We ran vdW-DF-cx on ordered Rb2S0.5Se0.5 (P4/mmm) (-0.5% biaxial strain in the (001) plane) (remark: without LO-TO splitting) and found that its highest phonon wavenumber at q = 0 (without LO–TO splitting) is 168 cm^-1. We ran PET-OMat-S (machine-learned potential) on Hg6S4SeTe (P3m1) (remark: without LO-TO splitting) and found that its highest phonon wavenumber at q = 0 (without LO–TO splitting) is 255 cm^-1.